First-principles data

When ordered CuGa0.5Al0.5O2 (P-3m1, #164) is calculated with SevenNet-0 (machine-learned potential), the elastic tensor component C44 is 24.16 GPa, the Voigt-Reuss-Hill Poisson ratio ν_VRH is 0.345, the longitudinal acoustic velocity (polycrystalline average) is 6.586 km/s, the speed of sound (shear waves, polycrystal) is 3.203 km/s and the elastic Debye temperature θD is 484.8 K.